Calculated properties

bare Mo(110) versus methylated amorphous SiO$_{2}$ (SiOCH model) with 2.8 Si-CH$_{3}$ per nm² and 1.4 OH per nm², initial uptake of bis(ethylcyclopentadienyl)ruthenium after the inhibitor pyridine (100 Pa; a full layer wherever it stays), p$_{precursor}$ = 10 Pa / transition-state theory on rev-vdW-DF2//r²SCAN+rVV10 (no better than guessing on published processes) (remark: this method missed its lab check on sticking probabilities; first steps on ideal surfaces, not a film's selectivity; one patch of a glass that a learned potential made; the limits are for a further step that takes 1 s or no time; the slab may have a lower form; this approach missed its lab check on selectivity; uptake on Mo(110) may be too high; uptake on SiOCH may be too high) / minimum log10 ratio of the uptake rate on Mo(110) to that on SiOCH at 150 °C: 0.9 / orders of magnitude by which uptake on Mo(110) is faster than on SiOCH at 150 °C, upper limit: 3.9